DFT results

HISS gives a neutral Al vacancy (4-fold site) in BaAgAl3 in I4mm (25-atom cell) an electronic density of states near the Fermi level (within about 0.4 eV) of 0.326 states/eV per atom. HSE06 gives CrTi3C2N2 in P4mm an electronic density of states near the Fermi level (within about 0.4 eV) of 0.152 states/eV per atom and a max. atomic spin moment ms of 2.462 μ_B.